PBEsol predicts that a (110) superlattice of perovskite SrTiO3 and SrZrO3 (2 and 2 cation planes in turn, stress-free, space group Pc) (remark: not checked against measurements) has a lowest zone-center optical phonon frequency of the 80-atom cell without LO-TO splitting of 64 cm^-1 and a highest zone-centre optical phonon frequency in the 80-atom cell without LO-TO splitting of 807 cm^-1.